DFT results

Mg15BeO16 [F-43m], (311) surface
functional: LDA
remark: perhaps lowered by a distortion
surface energy: 1.02 J/m2

orthorhombic Ti3ZnO(1 3 0) [Cmcm]
functional: r²SCAN
surface energy: 1.83 J/m2

B6O3N4 [P-62m], (0001) surface
functional: r²SCAN
surface energy: 0.05 J/m2

Ru2PtGa3 [Cmmm], (010) surface
functional: r²SCAN
surface energy: 1.77 J/m2

orthorhombic HfTa(0 1 1) [Cmmm]
functional: r²SCAN
surface energy: 1.82 J/m2

trigonal Sc4Zr9S24(10-11) [P-31m]
functional: r2SCAN+rVV10
surface energy: 0.57 J/m2

titanium aluminium carbide 312 MAX phase(20-21)
functional: r²SCAN
surface energy: 2.26 J/m2

monoclinic Ca2MgMoO6(0 0 1) [P2_1/c]
functional: PBEsol
surface energy: 1.18 J/m2